Computed values

- aluminium thiophosphate (AlPS4) (space group I-4), -3% (001) biaxial strain, out-of-plane dimension fixed: M11 theoretical band gap Eg 8.1 eV